HSE06 predicts that an O dangling bond (backed by one Si) with added H near the interface of SiO2 on Si(001) (4.0 Å into the amorphous SiO2 from interface 1) (remark: one site in one model; a lower structure may be missing; this method missed its lab check) has a binding energy (positive if bound) relative to interstitial H 2.3 Å into the amorphous SiO2 (Fermi level at the VBM of Si) of 3.32 eV and a binding energy (positive if bound) relative to interstitial H 2.3 Å into the amorphous SiO2 (Fermi level at mid-gap of Si) of 3.32 eV.